DFT results

Crystal & Symmetry & Functional & Absorption of a small sphere in water (400 to 700 nm) [μm²/μm³] & Absorption of a small sphere in water (700 to 1350 nm) [μm²/μm³] \\
\hline
Au3Sb2 & C2/c & r²SCAN & 16 & 5.1 \\
Al$_2$PtNiLa & P4/nmm & r²SCAN & 23 & 5.8 \\
InRh$_5$V$_4$ & P4/mmm & r²SCAN & 9.1 & 3.1 \\
LiKSe$_2$ & I$\bar{4}$2d & r²SCAN+rVV10 & 14 & 27 \\
Pt$_4$Pd$_2$Mg$_2$P & I4/mmm & r²SCAN & 20 & 4.6 \\
NiTa$_3$C & Cmcm & r²SCAN & 14 & 4.5 \\
NaTl & Cmcm & r²SCAN & 24 & 4.1 \\
Sc$_8$C$_3$O$_3$N & R$\bar{3}$m & r²SCAN & 15 & 7.8 \\
Ti2Al3 & P4/m & r²SCAN & 15 & 5.2 \\
Hf4Bi2SbAs & P-3m1 & r²SCAN & 12 & 5.8 \\
NbTa$_2$Hf & Immm & r²SCAN & 19 & 3.1 \\
Pt$_3$Ti$_2$Mg & P4/mmm & r²SCAN & 17 & 4.0 \\
Ni$_2$HgS$_3$ & P$\bar{3}$m1 & r²SCAN & 17 & 6.3 \\
BiNiSe & P3m1 & r²SCAN+rVV10 & 15 & 5.4 \\
AlTc$_2$ & I4/mmm & r²SCAN & 5.3 & 2.9 \\
Zn$_9$Cu$_2$Sc & I4$_1$/amd & r²SCAN & 10 & 4.1 \\
PtHgRb$_2$Br$_6$ & Fm$\bar{3}$m & r²SCAN+rVV10 & 37 & 14 \\
Al$_2$Ag$_9$Mg & P4/mmm & r²SCAN & 27 & 1.2 \\
Sr2Cu6Zn3 & R-3c & r²SCAN & 23 & 4.9 \\
SrAg5Zn7 & Imm2 & r²SCAN & 19 & 1.7 \\
BiLaS & I4/mmm & r²SCAN+rVV10 & 25 & 5.5 \\
VCrRh2 & P4/mmm & r²SCAN & 8.4 & 2.4 \\
In$_3$ZnAg & P2$_1$/m & r²SCAN & 6.1 & 1.6 \\
Ti$_4$C$_2$SbAs & P$\bar{6}$m2 & r²SCAN & 15 & 5.4 \\